TiO2 in P3221, [1-100] axis strained uniaxially by +1.6% by GFN1-xTB (tight binding) → electron effective mass 1.99 m0 [expt.: unstrained TiO2 (anatase, I41/amd): electron mass 1 m_e (single crystal)]
Pb4SSeTe2 in Pm by r2SCAN+rVV10 (remark: doubtful) → electron effective mass 0.80 m0
ZnSnO2 in P21/m by r2SCAN+D3(BJ) → electron effective mass 0.38 m0
ScInAlN3 in Imm2 by DFT (PBEsol) → electron effective mass 0.52 m0
WO3 in P4/nmm, under biaxial strain of -2% in the (001) plane by DFT (PBEsol) (remark: doubtful) → electron effective mass 0.25 m0 [expt.: unstrained WO3 (P21/c): electron mass 0.9 m_e (298 K, approximate value)]
SnGeSTe in R3m by r2SCAN+rVV10 → electron effective mass 0.23 m0
LaAl2GaO6 in R3 by DFT (PBEsol) → electron effective mass 0.37 m0
ZrNbNO3 in P21 by SCAN (remark: doubtful) → electron effective mass 2.68 m0
GeSi7C8 in R3m by GFN1-xTB (tight binding) → electron effective mass 0.58 m0
W3MoSe8 in P-6m2, under biaxial strain of -2% in the (0001) plane by PBE+D3(BJ) → electron effective mass 0.43 m0
In2ScAlO6 in Cm by DFT (PBE) → electron effective mass 0.30 m0
α-LiAlO2 in R-3m, at p = 6 GPa by LDA (VWN) → electron effective mass 0.54 m0